Calculated properties

Compound & Symmetry & System & Theory & Remark & Result \\
\hline
Sr4(CN2)N2 & Pnma & (001) surface, ending in Sr over Sr and N & r²SCAN & - & calculated band gap at the surface 0.16 eV \\
TiSnO4 & I41md & interstitial H & DD-RSH-CAM & further charges may be stable & donor level (+/0) above E$_v$ 3.54 eV; donor level (+/0) below E$_c$ 1.01 eV \\